We ran MACE-MPA-0+D3(BJ) (machine-learned potential) on monoclinic LiZnInSe3 in Cm, no. 8 and found that its shear modulus (Hill average) is 18.45 GPa, its Young's modulus (Hill average) is 48.72 GPa, its Poisson's ratio (Hill average) is 0.320, its longitudinal speed of sound in a polycrystal is 3.819 km/s, its transverse speed of sound in a polycrystal is 1.965 km/s and its elastic Debye temperature is 225.4 K.